Simulation summary

When Ag2Ga3 (space group P-3m1) is calculated with DFT-PBE, the density of states within about 0.2 eV of the Fermi level is 0.376 states/eV per atom. When C15 LaNi2 (space group Fd-3m) is calculated with DFT (r2SCAN), the phonon-limited resistivity at 300 K is 34 μΩ cm. When ordered Mg0.5Cd0.5S (space group R3m) is calculated with PET-OMAD-S (machine-learned potential), the elastic constant C44 is 14.79 GPa, the Poisson's ratio (Hill average) is 0.367, the longitudinal speed of sound in a polycrystal is 4.774 km/s, the transverse speed of sound in a polycrystal is 2.189 km/s and the elastic Debye temperature is 255.9 K. When AlBN2 (space group P-4m2) (+1.5% shear strain between [001] and [100]) is calculated with DFT-PBEsol, the longitudinal speed of sound in a polycrystal is 12.27 km/s, the transverse speed of sound in a polycrystal is 7.319 km/s and the elastic Debye temperature is 1205 K.